First-principles data

tetragonal MgCoS2 (No. 122) by r²SCAN+rVV10 -> formation energy per atom -1.02 eV atom⁻¹